DFT results

crystal; case; theory; remark; result
(0001) face of α-quartz SiO2 bearing 9.7 geminal Si–OH per nm², after 5.6 HF per nm² were added; one impact of a neutral 25 eV Ar atom, perpendicular incidence, aimed 0.1 Å off the highest Si atom, path 0.63 Å from O (3.1 Å above the top) and 0.63 Å from H (2.6 Å above the top), substrate at 0 K, depths from the host's highest atom, positive downward, negative above; r²SCAN molecular dynamics; "the total energy wasn't well conserved; one trajectory, not a mean"; "kinetic energy of the slab (at 1.2 fs) 0.00 eV; kinetic energy of the slab (at 7.1 fs) 0.00 eV; kinetic energy of the slab (at 13 fs) 0.07 eV; kinetic energy of the slab (at 20.4 fs) 3.98 eV; kinetic energy of the slab (at 30.3 fs) 12.56 eV; kinetic energy of the slab (at 41.2 fs) 10.85 eV"
initially bare TiN(100), after adding 8.4 O per nm²; one impact of a neutral 25 eV Ar atom, incident along the normal, aimed at a point 0.1 Å from the highest Ti atom, on a line that passes 0.10 Å from Ti at the top and 1.90 Å from O 0.2 Å above the top, slab at 0 K, depths below the host's highest atom, negative above it; r²SCAN molecular dynamics; one trajectory, not a mean; "kinetic energy of the slab (at 1.2 fs) 0.00 eV; kinetic energy of the slab (at 7.1 fs) 0.00 eV; kinetic energy of the slab (at 13 fs) 0.00 eV; kinetic energy of the slab (at 18.9 fs) 0.00 eV; kinetic energy of the slab (at 24.9 fs) 0.37 eV; kinetic energy of the slab (at 28.7 fs) 4.12 eV"
initially bare Si(100), with buckled dimers (p(2×2)), after adding 10.2 Cl per nm²; one impact of a neutral 15 eV Ar atom, incident along the normal, aimed at a point 0.1 Å from the middle of the widest gap between the top atoms, on a line that passes 0.29 Å from Cl 1.1 Å below the top and 0.60 Å from Si 3.0 Å below the top, slab at 0 K, depths below the host's highest atom, negative above it; r²SCAN molecular dynamics; one trajectory, not a mean; "kinetic energy of the slab (at 449.6 fs) 3.87 eV; kinetic energy of the slab (at 491.6 fs) 3.30 eV"
rearranged form of amorphous Si3N4 with NH2 and NH; one impact of a neutral 50 eV Ar atom, incident along the normal, on a line that passes 1.32 Å from N 3.1 Å below the top and 1.86 Å from N 2.8 Å below the top, slab at 0 K, depths below the host's highest atom, negative above it; r²SCAN molecular dynamics; "one trajectory, not a mean; a learned potential made the glass"; "kinetic energy of the slab (at 0.8 fs) 0.00 eV; kinetic energy of the slab (at 5 fs) 0.00 eV; kinetic energy of the slab (at 9.2 fs) 0.00 eV; kinetic energy of the slab (at 13.4 fs) 0.01 eV; kinetic energy of the slab (at 17.6 fs) 0.19 eV; kinetic energy of the slab (at 22.9 fs) 3.42 eV"
clean monoclinic HfO2(-111) surface; one impact of a neutral 25 eV Xe atom, incidence: normal, impact parameters: 0.80 Å (O, 1.2 Å deep) and 1.59 Å (Hf, 1.2 Å deep), slab temperature: 0 K, depth origin: topmost host atom, positive downward; r²SCAN molecular dynamics; one trajectory, not a mean; "kinetic energy of the slab (at 343.6 fs) 9.47 eV; kinetic energy of the slab (at 385.6 fs) 6.98 eV"
Ru(0001) without adsorbates; one impact of a neutral 15 eV Ar atom, incidence: normal, impact parameters: 0.77 Å (first-layer Ru) and 1.30 Å (Ru, 2.0 Å deep), slab temperature: 0 K, depth origin: topmost host atom, positive downward; r²SCAN molecular dynamics; one trajectory, not a mean; "kinetic energy of the slab (at 1.3 fs) 0.00 eV; kinetic energy of the slab (at 8.9 fs) 0.00 eV; kinetic energy of the slab (at 16.6 fs) 0.00 eV; kinetic energy of the slab (at 24.3 fs) 0.01 eV; kinetic energy of the slab (at 35.2 fs) 1.50 eV; kinetic energy of the slab (at 52.2 fs) 4.70 eV"
clean MgO(100) surface; one impact of a neutral 25 eV H atom, normal incidence, on a line 1.09 Å from O and 1.11 Å from Mg, both at the top, slab at 0 K, depth measured down from the highest host atom, negative above it; r²SCAN molecular dynamics; one trajectory, not a mean; "kinetic energy of the slab (at 0.1 fs) 0.00 eV; kinetic energy of the slab (at 1 fs) 0.00 eV; kinetic energy of the slab (at 1.9 fs) 0.00 eV; kinetic energy of the slab (at 2.9 fs) 0.00 eV; kinetic energy of the slab (at 3.8 fs) 0.01 eV; kinetic energy of the slab (at 4.8 fs) 0.07 eV"
bare Cu(111); one impact of a neutral 25 eV Kr atom, incident along the normal, on a line that passes 0.71 Å from Cu at the top and 1.90 Å from Cu at the top, slab at 0 K, depths below the host's highest atom, negative above it; r²SCAN molecular dynamics; one trajectory, not a mean; "kinetic energy of the slab (at 54.4 fs) 12.40 eV; kinetic energy of the slab (at 95.3 fs) 11.44 eV; kinetic energy of the slab (at 175.7 fs) 6.02 eV; kinetic energy of the slab (at 247.4 fs) 8.15 eV; kinetic energy of the slab (at 285.3 fs) 7.57 eV; kinetic energy of the slab (at 355.7 fs) 7.28 eV"